optB88-vdW on rev-vdW-DF2 geometries predicts that an ordered monolayer of the phosphonic acid C6H7O3P (R-PO(OH)2 → RPO3H* + ½ H2, R = phenyl) on bare CoSi2(111), ending in a Si-Co-Si trilayer (3.28 molecules per nm², 2 per cell) (remark: not checked against measurements; a proton has passed between the heads, so the equation gives their average form) has a per-molecule reaction energy ΔEr (from the uncoated surface and gaseous reactant, ΔEr < 0 favorable) of -2.41 eV.
PBE0-D3(BJ) on r2SCAN+rVV10 geometries gives the reaction Hf-O + HCl → Hf-Cl + H-O of one molecule with one Hf-O bond in amorphous HfAl2O5 (at one 3.89 Å bond picked for a low transition state and for a low product, with the attacked Hf bonded to 6 O, and the leaving O to 1 Al and 2 Hf at angles of 64°, 67° and 134° to the bond) (remark: the same calculation in r2SCAN+rVV10 missed its lab check on reaction energies; a learned potential made the glass; other bonds change too; the search is unsure in glasses with a metal; the molecule falls apart with no barrier; the attacked bond doesn't fully break; counted from a lower form of the glass) a reaction energy relative to the gas-phase molecule and the pristine glass (negative = exothermic) of -0.79 eV.